DD-RSH-CAM gives Li_Sr in double perovskite Sr₂SmSbO₆ (remark: 4f levels left out) a transition level above valence band (+1/0) of 1.69 eV, a transition level below conduction band (+1/0) of 5.47 eV, a transition level above valence band (0/-1) of 1.91 eV and a transition level below conduction band (0/-1) of 5.25 eV.
r2SCAN with HSE06 band edges predicts that Oᵢ in monoclinic Bi₆ZnO₇(PO₄)₂ [#5] has a transition level above valence band (0/-2) of 1.42 eV and a transition level below conduction band (0/-2) of 2.63 eV.
r2SCAN with HSE06 band edges predicts that Beᵢ in tetragonal BeCN₂ [#119] (remark: further charges may be stable) has a transition level above valence band (+2/0) of 1.60 eV and a transition level below conduction band (+2/0) of 3.41 eV.
HSE06 predicts that Si_O in cubic dysprosium oxide [#206] (remark: 4f levels left out) has a transition level above valence band (+4/+3) of 3.30 eV, a transition level below conduction band (+4/+3) of 2.18 eV, a transition level above valence band (0/-2) of 4.83 eV and a transition level below conduction band (0/-2) of 0.66 eV.